First-principles data

* CaRh2Ge2 (I4/mmm), (103) surface, ending in Rh over Ge: r²SCAN specific surface energy 1.22 J/m²
* KPrS2 (R-3m, no. 166), (10-11)-oriented surface, outermost layer half a layer of K, subsurface S: r²SCAN+rVV10 specific surface energy 0.75 J/m²
* Ni3Ge4 (C2/m, no. 12), (001)-oriented surface, outermost layer NiGe, subsurface Ge: r²SCAN specific surface energy 1.27 J/m²
* sigma-Ta2Al, (001)-oriented surface, outermost layer half a layer of Ta, subsurface Ta6Al5: r²SCAN specific surface energy 2.48 J/m²